## Zn(HF)2(AsF6)2 (P-1)
r²SCAN+SOC results
valence spin splitting: 0.00 meV
valence spin splitting coefficient α: 0.00 eV Å
conduction spin splitting: 0.00 meV
conduction spin splitting coefficient α: 0.00 eV Å

## Sr3WN4 (Pmn2_1)
DFT (r2SCAN) results
bulk over shear modulus: 4.44
longitudinal sound speed: 4.33 km/s
transverse sound speed: 1.80 km/s
mean sound speed: 2.04 km/s
Debye temperature: 226 K
minimum lattice thermal conductivity: 0.61 W/(m K)

## C4H6N14Ni (P-1)
r²SCAN+rVV10 results
formation energy: 0.21 eV per atom

## GaCr2VO6 (R3)
r²SCAN+U results
hole mass (in the ab plane): 38 m_e

## La6MgGa2 (Immm)
DFT (r2SCAN) results
magnetisation: 0.024 T
spin polarisation at Fermi level: 5 %

## Ni2Te3O8 (C2/c)
r²SCAN+U results
electron mass (at 39° from c): 1.8 m_e
electron mass (along b): 2.7 m_e
electron mass (at 39° from the normal to the bc plane): 3.9 m_e

## Pd3Sn2As (Cmc2_1)
DFT (r2SCAN) results
states at the Fermi level per eV per atom of its element (Pd 4d): 0.20
states at the Fermi level per eV per atom of its element (Sn 5s): 0.090
states at the Fermi level per eV per atom of its element (Sn 5p): 0.30
states at the Fermi level per eV per atom of its element (As 4s): 0.034
states at the Fermi level per eV per atom of its element (As 4p): 0.36

## Ca2RhIr3Sb4 (P-4m2)
hybrid DFT (HSE06) results
calculated band gap: 0.00 eV

## ZrPd4Sb (Cmmm)
DFT (r2SCAN) results
mean interband ε2 from 800 to 2500 nm: 17

## Mg4CdIn3 (P4/mmm)
DFT (r2SCAN) results
unscreened plasma energy of free electrons: 8.89 eV
least unscreened plasma energy over polarisations: 8.06 eV
lowest plasmon: 11.12 eV
plasmonic quality −ε1/ε2 at 633 nm: 1.2
sunlight absorbed by an opaque piece: 15 %
daylight through a 10 nm film: 16 %

## Ba2Ga5Sn3 (P-4m2)
DFT (r2SCAN) results
mean Bader charge (Ba): 1.27 e
mean Bader charge (Ga): -0.30 e
mean Bader charge (Sn): -0.35 e

## YbNi4P2 (P4_2/mnm)
DFT (r2SCAN) results
calculated band gap with spin-orbit coupling: 0.00 eV
experiment: band gap = 0 eV (metallic, no gap)

## SrPd5Au7 (Imm2)
DFT (r2SCAN) results
states at the Fermi level: 0.41 per eV per atom

## In2Zr3OF12 (R-3m)
DFT (r2SCAN) results
hole mass (in the ab plane): 3.2 m_e

## LiCrSnCl6 (P-31c)
r²SCAN+U results
net magnetic moment: 0.00 μB per atom

## Ba3Pt4Ga2 (C2/m)
DFT (r2SCAN) results
mean Bader basin volume (Ba): 26.8 Å³
mean Bader basin volume (Pt): 29.4 Å³
mean Bader basin volume (Ga): 17.3 Å³

## Ni5(SeO3)4Br2 (P-1)
r²SCAN+U shifted to the HSE06 gap results
refractive index at 589 nm (at 35° from c): 1.97
refractive index at 589 nm (at 58° from c): 1.99
refractive index at 589 nm (at 40° from a): 2.03

## As (Cmce)
r²SCAN+rVV10 results
bulk modulus: 32 GPa
experiment: As (R-3m): bulk modulus = 59 GPa

## K3CuTe2 (R-3c)
r²SCAN+rVV10 results
electron mass (in the ab plane): 0.42 m_e
electron mass (along c): 0.25 m_e

## AgMnTe3 (R-3)
r²SCAN+rVV10 results
field gradient Vzz (Ag): 2.83 ×10²¹ V/m²
field gradient's asymmetry (Ag): 0.00
field gradient Vzz (Mn): 1.10 ×10²¹ V/m²
field gradient's asymmetry (Mn): 0.00
quadrupole coupling size (Mn): 8.78 MHz
highest NQR line (Mn): 2.64 MHz

## Pt2Cu5Zn (Pbam)
DFT (r2SCAN) results
unscreened plasma energy of free electrons: 5.93 eV
least unscreened plasma energy over polarisations: 5.84 eV
plasmonic quality −ε1/ε2 at 633 nm: 0.67
sunlight absorbed by an opaque piece: 32 %
daylight through a 10 nm film: 26 %
width of hyperbolic range: 0.00 eV

## Mg3MnAu4 (P4/mmm)
DFT (r2SCAN) results
magnetisation: 0.37 T
spin polarisation at Fermi level: -12 %

## Ba3Pt2Ga2 (Immm)
DFT (r2SCAN) results
plasma frequency: 2.83 eV
rms Fermi velocity: 4.03 ×10⁵ m/s
resistivity times mean free path: 29.3 ×10⁻¹⁶ Ω m²
lowest plasma frequency: 1.82 eV
highest plasma frequency: 4.02 eV
resistivity times mean free path along best axis: 16.6 ×10⁻¹⁶ Ω m²

## AgAl4 (I4/m)
DFT (r2SCAN) results
states at the Fermi level per eV per atom of its element (Ag 4d): 0.073
states at the Fermi level per eV per atom of its element (Al 3p): 0.23